* isolated neutral Pt–Bi atom pair, lowest state found, impact parameter b = 0, vs. E$_{cm}$: scalar-relativistic LDA (remark: not checked against measurements; lacks spin-orbit coupling, which matters here) distance of closest approach (at 1 eV) 1.910 Å, distance of closest approach (at 3 eV) 1.858 Å, distance of closest approach (at 10 eV) 1.735 Å, distance of closest approach (at 30 eV) 1.558 Å, distance of closest approach (at 100 eV) 1.308 Å
* an isolated pair of neutral Rb and W atoms, lowest electronic state found, head-on collision, by centre-of-mass energy: scalar-relativistic LDA (remark: not checked against measurements; lacks spin-orbit coupling, which matters here) distance of closest approach (at 1 eV) 2.147 Å, distance of closest approach (at 3 eV) 1.978 Å, distance of closest approach (at 10 eV) 1.720 Å, distance of closest approach (at 30 eV) 1.469 Å, distance of closest approach (at 100 eV) 1.182 Å
* isolated neutral Ag–Cs atom pair, lowest state found, impact parameter b = 0, vs. E$_{cm}$: scalar-relativistic r2SCAN (remark: not checked against measurements) distance of closest approach (at 1 eV) 2.200 Å, distance of closest approach (at 3 eV) 2.040 Å, distance of closest approach (at 10 eV) 1.787 Å, distance of closest approach (at 30 eV) 1.525 Å, distance of closest approach (at 100 eV) 1.236 Å, distance of closest approach (at 300 eV) 0.991 Å
* isolated neutral P–Zn atom pair, lowest state found, impact parameter b = 0, vs. E$_{cm}$: scalar-relativistic Hartree-Fock (remark: not checked against measurements) distance of closest approach (at 1 eV) 2.015 Å, distance of closest approach (at 3 eV) 1.800 Å, distance of closest approach (at 10 eV) 1.491 Å, distance of closest approach (at 30 eV) 1.197 Å, distance of closest approach (at 100 eV) 0.902 Å, distance of closest approach (at 300 eV) 0.691 Å
* an isolated pair of neutral Sn and Lu atoms, lowest electronic state found, head-on collision, by centre-of-mass energy: scalar-relativistic ωB97M-V (remark: not checked against measurements) distance of closest approach (at 1000 eV) 0.731 Å, distance of closest approach (at 3000 eV) 0.538 Å
* isolated neutral Be–Hg atom pair, lowest state found, impact parameter b = 0, vs. E$_{cm}$: scalar-relativistic r2SCAN (remark: not checked against measurements) distance of closest approach (at 1000 eV) 0.4003 Å, distance of closest approach (at 3000 eV) 0.256 Å
* isolated neutral Y–Ru atom pair, lowest state found, impact parameter b = 0, vs. E$_{cm}$: scalar-relativistic MP2 (remark: not checked against measurements; less sure, as one determinant describes the pair poorly; far from CCSD(T), as second order isn't enough) distance of closest approach (at 1 eV) 1.604 Å, distance of closest approach (at 3 eV) 1.564 Å
* isolated neutral He–La atom pair, lowest state found, impact parameter b = 0, vs. E$_{cm}$: scalar-relativistic Hartree-Fock (remark: not checked against measurements) distance of closest approach (at 1000 eV) 0.2958 Å, distance of closest approach (at 3000 eV) 0.1728 Å